DFT results

1. wurtzite GaN, Au_i center, charge +2, spin 1/2, about Cs symmetry, nucleus: Ga with 4 N at 1.88 to 2.22 Å, 1 Au at 2.33 Å and 3 Ga at 2.57 to 2.73 Å, part of the defect, 3.54 Å from the atom with the most spin: DFT-HSE06 (remark: the isotropic part lacks core polarization) principal value of A(⁶⁹Ga) closest to zero -4.91 MHz, gallium-69 hyperfine parameter along the principal axis of second-strongest coupling -6.75 MHz, ⁶⁹Ga principal hyperfine coupling constant (largest in magnitude) -9.20 MHz